DFT results

SCAN gives Zn_{Si} (5-fold site) in CaBe2Ge2-type YIr₂Si₂ (25% Zn doping) a mean density of states in a window of roughly ±0.4 eV centred on E_F of 0.494 states/eV per atom. PBEsol+DMFT gives VCrFe₄Pt₁₈ in I4/mmm (remark: not the ground state) a largest persistent d-electron local moment in the paramagnet of 3.517 μB and a maximum equal-time d-shell moment of 3.756 μB. r²SCAN gives Y_{Ba} in Ba₂LaRuO₆ in P-1 (substitution level 1/6) (remark: not the ground state; doubtful: differences from other cells or methods may come from unequal k-meshes, smearings or other settings) a largest local spin magnetic moment μ_spin of 1.714 μB. PBEsol gives ordered OsSi₀.₅Ge₀.₅ in P2₁ an E_f of -0.16 eV per atom. TM gives V_{Si}⁰ in LiTaRuSi in F-43m (relative to the pure elements, supercell of 32 atoms) (remark: doubtful: the cell isn't fully relaxed) an E_form of 5.42 eV. HSE06 gives the (110) AgSn surface in I4/m (7.5 Å thick layer) a calculated band-gap energy of 0.00 eV. rev-vdW-DF2 predicts that InSb₂Te₄ in R-3m has a volume of 31.8 Å^3/atom. r²SCAN predicts that Se_{Pb}⁰ (site 1 of 2) in ordered PbSe₀.₅Te₀.₅ in C2/m (relative to the pure elements, supercell of 36 atoms) (remark: doubtful) has an E_form of 1.99 eV. HSE06 predicts that lautite (CuAsS) in Pnma (remark: doubtful) has a calculated band-gap energy of 0.58 eV. TM gives GaAl₄P₂Sb₂As in C2 a calculated band-gap energy of 0.86 eV. r²SCAN predicts that the (10-11) surface of Au8AgZn6 in R-3 (11.9 Å film) (remark: doubtful: the cells may differ in a second way, such as a distortion that only some of them made, so their differences needn't come from the stated change) has a γ_surf of 0.68 J m-2. r2SCAN+rVV10 gives Zn_{Co}⁰ in ZrCoZn₄ in Pmma (relative to the pure elements, supercell of 24 atoms) an E_form of 0.16 eV. HSE06 predicts that Pb_{Sc} in SrSc₂O₄ in Cmcm (substitution level 1/12) has a calculated largest eigenvalue gap in the neighborhood of the Fermi level of 1.729 eV, a calculated HOMO-LUMO gap of 0.950 eV, a total spin moment m_s of the cell of 1 μB and a largest local spin magnetic moment μ_spin of 0.193 μB. HSE06 gives HfTi₃CN₂ in P1 a calculated band-gap energy of 0.00 eV. PET-OMat-S+D3(BJ) (machine-learned potential) gives Co_{Ge} in stannite Cu₂HgGeS₄ in I-42m (substitution level 1/5) an energy of substitution of 0.82 eV. r²SCAN predicts that Pb_{Al} (11-fold site) in Pt₂Al₃ in P-3m1 (substitution level 1/27) has a cell parameter a of 4.237 Å, a c-axis lattice parameter of 5.209 Å, an average nearest-neighbor distance at the 11-coordinate dopant site of 2.934 Å and an atomic volume change ΔΩ/Ω_0 of 1.626 %.